Simulation summary

## tetragonal O4TbV (#141)
HSE results
remark: 4f levels left out
calculated band-gap energy: 4.5 eV

## monoclinic GeNa2S3 (#14)
HSE results
calculated band-gap energy: 3.6 eV